DFT results

crystal & symmetry & system & theory & remark & result \\
\hline
CoPdNi4 & Cm & Li substituting for Ni (site 1 of 4), 1 in 24 & r²SCAN+rVV10 & - & electronic density of states near the Fermi level (within about 0.4 eV) 0.995 states/eV per atom; spin polarization near the Fermi level -71.59 %; total spin magnetic moment of the cell 29.95 μ_B; maximum local spin moment 2.060 μ_B \\
Nb$_{2}$PdSi$_{2}$ (100) & P4/mbm, tetragonal & 9.6 Å film & HSE06 & doubtful: it includes the strain energy of another functional's geometry & specific surface energy 2.55 J m-2 \\
Y$_{3}$NbO$_{7}$ & C222$_{1}$, orthorhombic & neutral Y monovacancy (VY) (7-fold site), 44-atom cell & r²SCAN & - & theoretical largest E$_{g}$ near the Fermi energy 2.172 eV; theoretical highest occupied to lowest unoccupied eigenvalue gap 0.765 eV \\
MnCo$_{5}$ (110) & P4/mmm, tetragonal & 5.2 Å film & r²SCAN & - & electron work function 4.31 eV \\